Simulation summary

According to DFT-r2SCAN, tetragonal Ti4MoCo5 (P4/mmm) has a volume of 13 Å³ per atom.

At the DFT-r2SCAN level, Y2RuGeSi (C2/m) shows a volume of 20 Å³ per atom.

According to r²SCAN+rVV10, rhombohedral Pd3RhSe8 (R-3m) has a volume of 21 Å³ per atom.

According to DFT-r2SCAN, CePu4O10 (I4/mmm) has a volume of 13 Å³ per atom.

According to r²SCAN+rVV10, triclinic C12H32Br2NiO4S6 (P-1) has a volume of 10 Å³ per atom.

At the DFT-r2SCAN level, monoclinic Sc5Ir (C2/m) shows a volume of 22 Å³ per atom.

According to DFT-r2SCAN, monoclinic Nb5Se2S2 (C2/m) has a volume of 18 Å³ per atom.

At the r²SCAN+rVV10 level, orthorhombic Fr2Zn3S4 (Ibam) shows a volume of 26 Å³ per atom.

At the r²SCAN+rVV10 level, Sr3SnCl8 (I4/mmm) shows a volume of 28 Å³ per atom.

At the DFT-r2SCAN level, orthorhombic Sc3PtIn2 (Cmmm) shows a volume of 21 Å³ per atom.

At the r²SCAN+U level, orthorhombic Na2HgNiF7 (Imma) shows a volume of 13 Å³ per atom.

According to DFT-r2SCAN, hexagonal ScNb2B6 (P6/mmm) has a volume of 9 Å³ per atom.